DFT (r2SCAN) gives CrTiSi (space group #129) (remark: With all its spins parallel, the crystal lies 179 meV per spin above this order in r2SCAN, which is far less than in the model. So its spins don't follow the model, and none of these values can be relied on) a mean local plus induced spin moment per Cr atom of 2.46 μ_B. DFT (r2SCAN) predicts that Sc₂Fe₂O₇ (space group #227) has a mean local plus induced spin moment per Fe atom of 3.98 μ_B. r²SCAN+U gives EuC₂ (space group #15) a mean local plus induced spin moment per Eu atom of 6.99 μ_B. r²SCAN+U predicts that Fe3B7O13Cl (space group R3c) has a mean local plus induced spin moment per Fe atom of 4 μ_B.